crystal; space group; method; remark; result
Cr8Sn; I4/mmm; PET-OMat-S (machine-learned potential); -; "elastic constant C44 99.99 GPa; highest zone-centre vibration of the computed cell 360.0 cm⁻¹; Poisson's ratio (Hill average) 0.209; longitudinal speed of sound in a polycrystal 5.753 km/s; transverse speed of sound in a polycrystal 3.490 km/s; elastic Debye temperature 492.9 K"
PdRh4V5; P4/mmm; DFT-HSE06; -; "elastic constant C44 107.5 GPa; Poisson's ratio (Hill average) 0.333"
Fe6Co4PtNi; P4mm; SevenNet-0 (machine-learned potential); doubtful: it relaxed to a cell whose proportions differ from the given one's by over 8%; "elastic constant C44 78.00 GPa; Poisson's ratio (Hill average) 0.310"
ordered Hg0.25Zn0.75S0.75Te0.25; P3m1; Stillinger-Weber (force field); -; "elastic constant C44 26.08 GPa; Poisson's ratio (Hill average) 0.343; longitudinal speed of sound in a polycrystal 5.047 km/s; transverse speed of sound in a polycrystal 2.467 km/s; elastic Debye temperature 288.6 K"
Hf4Se; I-42d; MACE-MPA-0 (machine-learned potential); -; "elastic constant C44 25.48 GPa; Poisson's ratio (Hill average) 0.384; longitudinal speed of sound in a polycrystal 3.774 km/s; transverse speed of sound in a polycrystal 1.639 km/s; elastic Debye temperature 199.0 K"
GaMgZn; P-6m2; PET-OMat-S (machine-learned potential); -; "elastic constant C44 13.51 GPa; Poisson's ratio (Hill average) 0.365; longitudinal speed of sound in a polycrystal 4.067 km/s; transverse speed of sound in a polycrystal 1.874 km/s; elastic Debye temperature 239.3 K"
ordered Mg0.5Hg0.25Zn0.25S; R3m; PET-OMat-S (machine-learned potential); -; "elastic constant C44 17.83 GPa; Poisson's ratio (Hill average) 0.337"
Nb2Mn3Ge; P63/mmc; PET-OMat-S (machine-learned potential); -; "elastic constant C44 74.36 GPa; Poisson's ratio (Hill average) 0.284; longitudinal speed of sound in a polycrystal 5.370 km/s; transverse speed of sound in a polycrystal 2.950 km/s; elastic Debye temperature 407.9 K"
YHfNi; P4/nmm; MACE-MPA-0 (machine-learned potential); -; "elastic constant C44 21.75 GPa; Poisson's ratio (Hill average) 0.331; longitudinal speed of sound in a polycrystal 3.790 km/s; transverse speed of sound in a polycrystal 1.905 km/s; elastic Debye temperature 227.6 K"
Cu3Al4; R3m; EAM (force field); -; "elastic constant C44 49.55 GPa; Poisson's ratio (Hill average) 0.337; longitudinal speed of sound in a polycrystal 6.370 km/s; transverse speed of sound in a polycrystal 3.161 km/s; elastic Debye temperature 442.1 K"
ordered Hf0.5Zr0.5Sb0.5As0.5; P-3m1; PET-MAD-S 1.6 (machine-learned potential); -; "elastic constant C44 105.2 GPa; Poisson's ratio (Hill average) 0.270; longitudinal speed of sound in a polycrystal 4.598 km/s; transverse speed of sound in a polycrystal 2.580 km/s; elastic Debye temperature 305.0 K"
AlIrO4; I41md; MACE-MPA-0 (machine-learned potential); -; "elastic constant C44 90.99 GPa; highest zone-centre vibration of the computed cell 650.8 cm⁻¹; Poisson's ratio (Hill average) 0.309; longitudinal speed of sound in a polycrystal 6.141 km/s; transverse speed of sound in a polycrystal 3.228 km/s; elastic Debye temperature 497.3 K"
CsHBr2; I4/mcm; WC; -; "elastic constant C44 5.51 GPa; highest zone-centre vibration of the computed cell 1133 cm⁻¹; Poisson's ratio (Hill average) 0.297; longitudinal speed of sound in a polycrystal 2.306 km/s; transverse speed of sound in a polycrystal 1.239 km/s; elastic Debye temperature 128.1 K"
ScNi2Ge2; I4/mmm; SevenNet-l3i5 (machine-learned potential); -; "elastic constant C44 29.23 GPa; Poisson's ratio (Hill average) 0.405; longitudinal speed of sound in a polycrystal 4.672 km/s; transverse speed of sound in a polycrystal 1.865 km/s; elastic Debye temperature 254.2 K"
GaAl4N2As3; R3m; PET-OMAD-S (machine-learned potential); -; "elastic constant C44 35.34 GPa; Poisson's ratio (Hill average) 0.339; Vickers hardness (empirical estimate) 4.785 GPa; longitudinal speed of sound in a polycrystal 5.656 km/s; transverse speed of sound in a polycrystal 2.792 km/s; elastic Debye temperature 358.9 K"
ordered Mg0.25Hg0.5Zn0.25Se; I-42m; DFT-r2SCAN; -; "elastic constant C44 24.85 GPa; highest zone-centre vibration of the computed cell 275.7 cm⁻¹; energy of mixing from Hg3ZnSe4 and Mg3ZnSe4 in the I-42m structure 6.901 meV/atom; Poisson's ratio (Hill average) 0.353; longitudinal speed of sound in a polycrystal 3.502 km/s; transverse speed of sound in a polycrystal 1.668 km/s"
Al3CuPt; P3m1; PET-OMAD-S (machine-learned potential); -; "elastic constant C44 58.55 GPa; Poisson's ratio (Hill average) 0.280; longitudinal speed of sound in a polycrystal 5.240 km/s; transverse speed of sound in a polycrystal 2.899 km/s; elastic Debye temperature 387.3 K"
LaScO3 (lanthanum scandate); R-3; MACE-MPA-0 (machine-learned potential); -; "elastic constant C44 50.09 GPa; Poisson's ratio (Hill average) 0.329; longitudinal speed of sound in a polycrystal 6.016 km/s; transverse speed of sound in a polycrystal 3.035 km/s; elastic Debye temperature 414.6 K"
Ca4N2BrI; R-3m; PET-MAD-S 1.6 (machine-learned potential); -; "elastic constant C44 33.18 GPa; Poisson's ratio (Hill average) 0.214; longitudinal speed of sound in a polycrystal 5.317 km/s; transverse speed of sound in a polycrystal 3.207 km/s; elastic Debye temperature 379.2 K"
Fe5PdPt4; P4/mmm; PET-OMat-S (machine-learned potential); -; "elastic constant C44 179.7 GPa; Poisson's ratio (Hill average) 0.179; longitudinal speed of sound in a polycrystal 4.853 km/s; transverse speed of sound in a polycrystal 3.034 km/s; elastic Debye temperature 422.8 K"
Cs2MgI4; I4/mmm; vdW-DF2; -; "elastic constant C44 2.33 GPa; Poisson's ratio (Hill average) 0.340; longitudinal speed of sound in a polycrystal 2.267 km/s; transverse speed of sound in a polycrystal 1.116 km/s; elastic Debye temperature 101.8 K"
LaIr2SnSb; P4/nmm; MACE-MPA-0 (machine-learned potential); -; "elastic constant C44 34.46 GPa; Poisson's ratio (Hill average) 0.395; longitudinal speed of sound in a polycrystal 3.690 km/s; transverse speed of sound in a polycrystal 1.537 km/s; elastic Debye temperature 184.4 K"
Mg4Zr5; I4/mmm; PET-OMat-S (machine-learned potential); -; "elastic constant C44 33.90 GPa; Poisson's ratio (Hill average) 0.317; longitudinal speed of sound in a polycrystal 4.543 km/s; transverse speed of sound in a polycrystal 2.350 km/s; elastic Debye temperature 277.4 K"
Ag5Cu; P4/mmm; EAM (force field); -; "elastic constant C44 49.90 GPa; Poisson's ratio (Hill average) 0.364; longitudinal speed of sound in a polycrystal 3.886 km/s; transverse speed of sound in a polycrystal 1.796 km/s; elastic Debye temperature 237.2 K"
Mo2Ti; I4/mmm; MACE-MPA-0 (machine-learned potential); -; "elastic constant C44 48.38 GPa; Poisson's ratio (Hill average) 0.346; longitudinal speed of sound in a polycrystal 6.250 km/s; transverse speed of sound in a polycrystal 3.030 km/s; elastic Debye temperature 403.3 K"
Co4Ga3V; I4/mmm; MACE-MPA-0 (machine-learned potential); -; "elastic constant C44 109.3 GPa; Poisson's ratio (Hill average) 0.355; longitudinal speed of sound in a polycrystal 5.562 km/s; transverse speed of sound in a polycrystal 2.636 km/s; elastic Debye temperature 385.9 K"
LaH2I; P-3m1; PET-OMat-S+D3(BJ) (machine-learned potential); -; "elastic constant C44 9.19 GPa; Poisson's ratio (Hill average) 0.257"
V4AgS8; I-4m2; MACE-MPA-0 (machine-learned potential); -; "elastic constant C44 30.62 GPa; Poisson's ratio (Hill average) 0.298; longitudinal speed of sound in a polycrystal 4.627 km/s; transverse speed of sound in a polycrystal 2.482 km/s; elastic Debye temperature 312.6 K"
HfZr2NbN4; R-3m; PET-OMat-S (machine-learned potential); -; "elastic constant C44 170.4 GPa; Poisson's ratio (Hill average) 0.286; longitudinal speed of sound in a polycrystal 6.816 km/s; transverse speed of sound in a polycrystal 3.731 km/s; elastic Debye temperature 545.2 K"
PbSn2Se2Te; P3m1; PET-OMat-S (machine-learned potential); -; "elastic constant C44 7.52 GPa; Poisson's ratio (Hill average) 0.353; longitudinal speed of sound in a polycrystal 2.584 km/s; transverse speed of sound in a polycrystal 1.230 km/s; elastic Debye temperature 132.1 K"
YNpSb2; P4/mmm; DFT-r2SCAN; doubtful; "elastic constant C44 23.13 GPa; Poisson's ratio (Hill average) 0.243"
CN6Nb6W; P3m1; PET-OMat-S (machine-learned potential); -; "elastic constant C44 198.5 GPa; Poisson's ratio (Hill average) 0.228"